Simulation summary

r2SCAN+rVV10 run on trigonal Ga₂GeTe₂ (101̄3) surface (P3̄m1) (remark: perhaps lowered by a distortion) finished: surface energy per unit area = 0.74 J m-2